DFT results

Calculations on InCdCo4Ge4 (C2/m, monoclinic) with r2SCAN meta-GGA (remark: doubtful: the cell and its end members may not have kept one structure) yield an energy of mixing ΔE_mix (reference states: Co2CdGe2 and Co2InGe2, both in space group P-3m1) of -3.775 meV/atom.